- Tl2Cu2SnSe4 (Fmm2), neutral Se vacancy (site 1 of 2), 36-atom cell, from the pure elements: r²SCAN+rVV10 (remark: doubtful: it includes the strain energy of another functional's geometry) formation energy E_f 1.2 eV
- TiPdNi4 (F-43m), neutral C interstitial, 24-atom cell, from the pure elements: DFT (r2SCAN) formation energy E_f 1.7 eV
- La2Ni4GaSi3 (P-4m2), neutral Ga-on-Ni antisite (site 2 of 3), 30-atom cell, from the pure elements: DFT (r2SCAN) formation energy E_f 0.2 eV
- Co2Ru4NbTa (#123), neutral vacant Ru site (Va_Ru), supercell size: 32 atoms, reference: pure elements: DFT (r2SCAN) formation energy E_f 2.4 eV